## Ti2Si in I4/mcm
PET-OMat-S (machine-learned potential) results
volume: 15.6 A^3/atom